Calculated properties

[PBE0@PBE] Sr2HfSnO6 (space group Fm-3m): computed smallest direct gap = 6.540 eV